First-principles data

When gaseous AsCl (name: arsenic monochloride) is calculated with PBE0-D3(BJ)//ωB97X-D3(BJ) (remark: not checked against measurements), the IE_v is 9.11 eV, the adiabatic ionization energy (AIE) is 9.00 eV, the electron affinity (vertical) is 1.12 eV, the EA_adiab is 1.24 eV and the anion VDE is 1.36 eV.